First-principles data

Ir(CH3NC(CH3)NCH2) on the Ir(111) surface / RPBE//rev-vdW-DF2 (remark: the same calculation in rev-vdW-DF2 missed its lab check) / formation energy (against Ir(s), CH4(g), NH3(g) and H2(g)) 6.44 eV
Al3V in I4/mmm, 0.2 at.% excess Al, D022 structure / PBEsol + transition-state theory with r2SCAN vibrations (remark: the same calculation in r2SCAN missed its lab check on diffusion in compounds; a lower path may exist; uses lower magnetic states in which it wasn't relaxed) / Arrhenius activation energy at 300 °C of the net-transport (not tracer) diffusivity of whole formula units (along c) 4.78 eV / log10 of the net-transport (not tracer) diffusivity of whole formula units in cm²/s at 100 °C (along c) -63.6 / log10 of the net-transport (not tracer) diffusivity of whole formula units in cm²/s at 300 °C (along c) -41.1 / log10 of the net-transport (not tracer) diffusivity of whole formula units in cm²/s at 400 °C (along c) -34.8
clean ruthenium (0001) surface, reaction HfCl4 → HfCl3* + Cl* at a full inhibitor layer of butylphosphonic acid (bound by BuPO3H2 → PC4H10O3* + ½ H2; 5.7 per nm²), less one molecule per cell,, lateral cell area: 1.57 nm² / r2SCAN+rVV10 (remark: not checked against measurements; the inhibitors move aside, over an unknown barrier; the reference layer relaxed to a lower form; the top may be a constrained point on the way into the layer) / transition-state energy (relative to the separated reactants) 1.10 eV / shift of the transition-state energy by the inhibitor (inhibited less uninhibited surface, each at its best site) 3.92 eV
otherwise clean 2×1 surface of fully strained Si0.5Ge0.5(001) on Si, in-plane strain −2.0%, reaction SiH2CH3* → SiH(CH3)* + H* (decomposition of an adsorbed fragment; the group's H moves to a surface Si atom that is three or more bonds from its site, and its Si atom bonds to a surface Ge atom that is two bonds from its site) at the two atoms of one dimer (Si-SiH2CH3 and Si-H), 2.36 nm² slab cell / transition-state theory on rev-vdW-DF2//r2SCAN+rVV10 (remark: r2SCAN+rVV10 missed its lab check on barriers; a spin crossing wasn't calculated; a state with two lone dangling bonds may have a lower, spin-polarized form; a structure isn't fully relaxed; one random arrangement of the alloy) / log10 of the rate constant of crossing the barrier in s⁻¹ (from the start of the path, 400 °C) 4.9 / log10 of the rate constant of crossing the barrier in s⁻¹ (from the start of the path, 600 °C) 6.7 / log10 of the rate constant of crossing the barrier in s⁻¹ (from the start of the path, 800 °C) 7.9 / log10 of the rate constant of crossing the barrier in s⁻¹ (from the start of the path, 1000 °C) 8.7
OH-covered a-SiO2 with 4.1 OH sites per nm², reaction O-H* + SiH2I2 → O-SiHI2* + H2 (first ligand exchange), periodic cell with a 1.45 nm² cross section / r2SCAN+rVV10 (remark: one patch of a glass that a learned potential made) / H-H distance at the transition state (a bond that the reaction forms) 1.14 Å / Si-O distance at the transition state (a bond that the reaction forms) 1.74 Å / H-O distance at the transition state (a bond that the reaction forms) 1.07 Å / O-H distance at the transition state (a bond that the reaction breaks, shorter of two) 1.11 Å / O-H distance at the transition state (a bond that the reaction breaks, longer of two) 1.41 Å / Si-H distance at the transition state (a bond that the reaction breaks) 1.60 Å
β-silicon nitride, P(N), 3-coordinate N site, mean N–Si bond length 1.74 Å, spin-only moments 1 μB (charge +1) and 0 μB (charge 0), charge +1 in a higher-lying local minimum / r2SCAN meta-GGA (remark: one charge is never the lowest (negative U); one vibration describes it poorly; from an extrapolated curve; such barriers missed their lab check, and real ones can be far lower) / classical capture barrier from the configuration-coordinate curves (hole capture at charge 0) 0.13 eV / Marcus capture barrier (hole capture at charge 0) 0.12 eV
Si in Fd-3m, ordered alloy with As on 1 of 32 Si sites, neutral Si31As cell of symmetry I-43m, in tension along [111], other stresses relaxed / HSE06 on r2SCAN geometries (remark: not checked against measurements; a rough estimate, from a coarse k-mesh; earlier instabilities weren't tested) / ideal tensile strength (estimated at r2SCAN's peak strain) 20.0 GPa
gaseous SnHMe⁻, doublet, anion of: hydrido(methyl)tin / ωB97X-D3(BJ) / Hirshfeld charge on the Sn atom -0.45 e / Hirshfeld charge on the lone H on the central Sn -0.20 e / Hirshfeld charge on the methyl ligand -0.34 e / Hirshfeld spin population on the Sn atom 0.91 / Hirshfeld spin population on the lone H on the central Sn 0.02 / Hirshfeld spin population on the methyl ligand 0.07
4H-SiC in P63mc, interstitial N, in its lowest form at each charge / r2SCAN meta-GGA (remark: not checked against measurements) / transition level above valence band (+1/0) 0.49 eV / pressure coefficient of the transition level's height above the valence band (+1/0) 6 meV/GPa / pressure coefficient of the transition level's depth below the conduction band (+1/0) -3 meV/GPa
an isolated pair of neutral Mg and Ru atoms, lowest electronic state found, spin-unrestricted / scalar-relativistic r2SCAN / net number of unpaired spins (0.2 Å apart) 2 / net number of unpaired spins (0.25 Å apart) 2 / net number of unpaired spins (0.3 Å apart) 2 / net number of unpaired spins (0.35 Å apart) 0.00 / net number of unpaired spins (0.4 Å apart) 0.00 / net number of unpaired spins (0.45 Å apart) 0.00
hafnia (HfO2), O PKA, monoclinic baddeleyite structure, axes a < b < c, β = 99°, bonded to 4 Hf, 192-atom cell at 0 K, kicked along [0.99 -1 -0.94], 71° from pointing at a bonded neighbour, on a line that passes 0.1 Å from the O atom 3.6 Å ahead, one trajectory after a recoil of 14.3 eV / r2SCAN molecular dynamics (remark: may be off, as a trajectory didn't conserve energy well) / kinetic energy of the struck atom (at 29.58 fs) 1.62 eV / kinetic energy of the struck atom (at 42.85 fs) 0.45 eV / kinetic energy of the struck atom (at 62.94 fs) 0.06 eV / kinetic energy of the struck atom (at 92.5 fs) 0.07 eV / kinetic energy of the struck atom (at 141.25 fs) 0.23 eV / kinetic energy of the struck atom (at 208.75 fs) 0.05 eV
solid Ga2(tmeda)(Me)6, molecular crystal, space group P21/c, 2 formula units per primitive cell / rev-vdW-DF2 / density 1.317 g/cm³ / lattice constant along the unique axis 7.346 Å / lowest optical phonon wavenumber at Γ 23 cm-1
TiRu in #221, Al(Ru), chemical potentials bounded by the elemental phases or spontaneous vacancy formation, competing compounds not considered / r2SCAN meta-GGA (remark: not checked against measurements) / solution energy (Ru-rich, Al from bulk Al) 1.05 eV / solution energy (Ti-rich, Al from bulk Al) -0.65 eV
aqueous conversion of [Ru(HO2)2(OH)2(H2O)2] (octahedral, triplet, ligand bound by 2 O, protonated at O ×2) to [Ru(HO2)(O2)(OH)(H2O)2] (trigonal bipyramidal, singlet, ligand bound by 2 O, protonated at O), balanced by liquid water; ligand, in any protonation state: peroxide / LC-ωPBE-D3(BJ)/SMD//B3LYP-D4 with no outer waters (remark: not checked against measurements) / standard Gibbs energy change at 25 °C 26.2 kJ/mol
gas-phase dissociation CoCp(CO)⁺ → CoCp + CO⁺ / ωB97M-V//ωB97X-D3(BJ) (remark: not checked against measurements; a ground state's spin is unsure) / dissociation energy at 0 K 8.76 eV
gaseous Ru(MeCp)⁻, triplet, anion of: (methylcyclopentadienyl)ruthenium / ωB97M-V//ωB97X-D3(BJ) (remark: a ground state's spin is unsure) / electronic energy of the quintet relative to the triplet -0.05 eV